DFT results

ScMoCr4 (F-43m, cubic)
functional: GGA-PBEsol
density of states within about 0.4 eV of the Fermi energy: 0.784 states/eV per atom
modulus of rigidity (Hill average): 80.17 GPa
Hill Young's modulus EH: 214.5 GPa
single-crystal elastic constant C11: 315.4 GPa
single-crystal elastic constant C12: 173.0 GPa
single-crystal elastic constant C44: 86.78 GPa